the reaction NH3* + Cl* → NH2* + HCl* on Mo/N-terminated β-Mo2N(001)
functional: harmonic transition-state theory on r²SCAN+rVV10//rev-vdW-DF2
remark: the same calculation in rev-vdW-DF2 missed its lab check on barriers
log10 of the reverse reaction rate per site in s⁻¹ at unit coverages and 300 °C: 12.2

reaction MoCl* → Mo* + Cl* on Si-terminated tetragonal MoSi2(112) precovered with 7.3 Si per nm², 1.24 nm² cell
functional: harmonic transition-state theory on RPBE//rev-vdW-DF2
remark: the surface itself rearranges; the layer rearranges into a lower form than its reference; the saddle has no imaginary mode on a rigid slab; the layer rearranges into a higher form than its reference, and a lower one may exist; the search may have missed a lower arrangement of the layer; the products may have a lower form, or attract
log10 of the reverse reaction rate per site in s⁻¹ at unit coverages and 300 °C: 9.5

reaction Mo((CH3)3CN)2Cl2* → Mo(CH3C(CH2)(CH3)N)((CH3)3CN)Cl2* + H* on Mo(110) precovered with 6.8 N per nm², 1.75 nm² cell
functional: harmonic transition-state theory on rev-vdW-DF2
remark: this method missed its lab check on clean surfaces' barriers; the surface itself rearranges; the layer rearranges into a higher form than its reference, and a lower one may exist
log10 of the reverse reaction rate per site in s⁻¹ at unit coverages and 300 °C: 0.8
decadic logarithm of the reactive sticking coefficient at 300 °C in the absence of blocking by the layer: 0.0

step in which adsorbed RuH2(PF3)4 and adsorbed H react to give adsorbed RuH(PF3)4 and adsorbed H2 on Ru(0001)
functional: harmonic transition-state theory on r²SCAN+rVV10//rev-vdW-DF2
remark: the same calculation in rev-vdW-DF2 missed its lab check on barriers; a bond is so stretched that an adsorbate may be little more than its pieces; only an estimate, as no saddle converged
log10 of the reverse reaction rate per site in s⁻¹ at unit coverages and 300 °C: -0.6

the reaction Al(CH3CH(CH2)CH3)3* + IrCl(CO)3* → Al(CH3CH(CH2)CH3)3Cl* + Ir(CO)3* on Al/Ir-terminated IrAl(110)
functional: harmonic transition-state theory on rev-vdW-DF2
remark: this method missed its lab check on barriers; a bond is so stretched that an adsorbate may be little more than its pieces; only an estimate, as no saddle converged
log10 of the reverse reaction rate per site in s⁻¹ at unit coverages and 300 °C: 6.8

surface step NH3* + O* → NH2* + OH* on the Al/Co-terminated (110) face of CoAl
functional: harmonic transition-state theory on rev-vdW-DF2
remark: this method missed its lab check on barriers
log10 of the reverse reaction rate per site in s⁻¹ at unit coverages and 300 °C: 8.0

IrCl2* dissociation to IrCl* + Cl* at the (111) surface of iridium
functional: harmonic transition-state theory on optB88-vdW//rev-vdW-DF2
remark: the same calculation in rev-vdW-DF2 missed its lab check on barriers
log10 of the reverse reaction rate per site in s⁻¹ at unit coverages and 300 °C: 9.7

elementary step Si3H8* → SiH3SiH2* + SiH3* on Si-terminated IrSi(011) (b < a < c setting)
functional: harmonic transition-state theory on rev-vdW-DF2
remark: this method missed its lab check on barriers; an adsorbate has partly split; it probably has a faster way to split; only an estimate, as no saddle converged
log10 of the reverse reaction rate per site in s⁻¹ at unit coverages and 300 °C: -11.9

reaction Al(C2H5)2(Cp)* → Al(C2H5)(Cp)* + C2H5* on Al-terminated θ-CuAl2(001)
functional: harmonic transition-state theory on r²SCAN+rVV10//rev-vdW-DF2
remark: the same calculation in rev-vdW-DF2 missed its lab check on barriers; a bond is so stretched that an adsorbate may be little more than its pieces
log10 of the reverse reaction rate per site in s⁻¹ at unit coverages and 300 °C: 7.9

the reaction Si2H6* → 2 SiH3* on Ni/Si-terminated NiSi(111) precovered with 2.6 Si per nm², 1.16 nm² cell
functional: harmonic transition-state theory on RPBE//rev-vdW-DF2
log10 of the reverse reaction rate per site in s⁻¹ at unit coverages and 300 °C: -7.0
log10 of the reactive sticking probability at 300 °C: -16.1

elementary step Pt(CH3)3* → Pt(CH3)2* + CH3* on Si-terminated PtSi(011) (b < a < c setting)
functional: harmonic transition-state theory on rev-vdW-DF2
remark: this method missed its lab check on barriers; a pose with a barely broken bond is lower; no saddle was found on the path
log10 of the reverse reaction rate per site in s⁻¹ at unit coverages and 300 °C: -1.1

reaction Rh(C2H4)2(Cp)* + O* → Rh(C2H4)2* + cyclo[CH(O)CHCHCHCH]* on Rh(111)
functional: harmonic transition-state theory on r²SCAN+rVV10//rev-vdW-DF2
remark: the same calculation in rev-vdW-DF2 missed its lab check on barriers; the barrier may be too low, as DFT didn't follow the whole path; only an estimate, as no saddle converged; the slab's lower magnetic state isn't used
log10 of the reverse reaction rate per site in s⁻¹ at unit coverages and 300 °C: 1.9